MgZnSe2 [R3m, No. 160]; r²SCAN; volume: 24 Å³ per atom
MgGeN2 [P2_1/c, No. 14], biaxial ε∥ = +1%, (010) plane; RPBE; volume: 13 Å³ per atom
Li3VO4 [Pmn2_1, No. 31], at a pressure of 3 GPa; GGA-PBE (remark: doubtful); hole mass (harmonic mean over directions): 2.818 m_e
Ga3V3N8 [Pm, No. 6], +3% axial strain along [001] at fixed cross-section; GGA-PBEsol; mean distance to the nearest neighbour: 1.828 Å; shortest distance from Ga to its first shell of neighbours: 1.897 Å; longest distance from Ga to its first shell of neighbours: 2.007 Å